Calculated properties

formula, system, method, remark, result
amorphous 4:1:1 indium-gallium-zinc oxide, "O atom (of a hydroxyl; neighbours In at 2.09 Å (which has 6 O), In at 2.19 Å (5 O); H at 0.976 Å; 0.98 Å from the defect) at interstitial H (charge +1; as a hydroxyl; nearest metals Zn at 2.5 Å, In at 2.6 Å, In at 2.6 Å, In at 3.3 Å and Zn at 3.4 Å)", HSE06 ΔSCF on r2SCAN geometries, "a learned potential made the glass; without the cell's charged background, about 0.2 eV higher per unit of positive charge", "EB(O 1s) − ⟨EB(O 1s, defect-free film)⟩ 0.79 eV"
diamond (C), "Be substitutional complexed with a Be substitutional, charge 0, spin 1, about C3v symmetry, nucleus: C with 4 C at 1.54 to 1.55 Å, 2.46 Å from the atom with the most spin, mean of 3 alike", r2SCAN on HSE06 geometries, in a test radical the isotropic part was over 25% off the all-electron value, A_iso(¹³C) 6.35 MHz; axial component b of the carbon-13 hyperfine tensor (A∥ = a + 2b) 1.73 MHz
a shorted capacitor of polar (Pca21) Hf0.5Zr0.5O2 (001) between O-ended RuO2(100) electrodes, "8 cation planes thick, ordered alloy, rutile RuO2 strained to fit the film, abrupt single-domain model, polarization counted from cubic fluorite, with 1/2 O removed for each outermost cation at its top interface, polarized away from the top interface, planes counted from the interface that the polarization points away from", r2SCAN+rVV10, not checked against measurements, average cation Bader charge in cation layer 7 2.66 e; average cation Bader charge in cation layer 8 2.61 e
Sn-for-Cu substitution at the (112)[1-10] symmetric tilt grain boundary in the θ phase CuAl2, area per solute atom of 0.83 nm², DFT (PBEsol), not checked against measurements, "segregation energy at the most stable site, relative to a substitutional site in bulk CuAl2 (negative = favorable segregation) -0.36 eV"